Q: What does r2SCAN meta-GGA give for an interstitial fluorine atom (Fᵢ) in tetragonal RuO₂ (ruthenium dioxide) (P4₂/mnm, #136) (alternative low-energy site, F coordinated by 2 Ru and 4 O, host O displaced off lattice sites, 1.19 Å from the nearest ideal O site) (remark: run without spin, though r2SCAN would give the crystal moments)?
A: The lowest of the three local vibrational mode energies of F (host atoms fixed) is 34 meV, the energy quantum of the second-highest of the three localised fluorine vibrations with the host held fixed is 54 meV and the highest of the three localised-mode energies of fluorine (frozen host) is 66 meV.

Q: What does r2SCAN meta-GGA give for F trapped at a vacancy in V (Im-3m) (F next to 5 V) (remark: run without spin, though r2SCAN would give the crystal moments)?
A: The lowest of the three local vibrational mode energies of F (host atoms fixed) is 39 meV, the energy quantum of the second-highest of the three localised fluorine vibrations with the host held fixed is 39 meV and the highest of the three localised-mode energies of fluorine (frozen host) is 45 meV.

Task: estimate the r2SCAN meta-GGA result for an interstitial fluorine atom (Fᵢ) in cubic VC (vanadium carbide) (Fm3̄m, #225) (lowest-energy site, F kicks out C and occupies its site, F coordinated by 6 V and 4 C, host C displaced off-lattice) (remark: run without spin, though r2SCAN would give the crystal moments).
Answer: lowest of the three local vibrational mode energies of F (host atoms fixed) 32 meV, energy quantum of the second-highest of the three localised fluorine vibrations with the host held fixed 32 meV and highest of the three localised-mode energies of fluorine (frozen host) 42 meV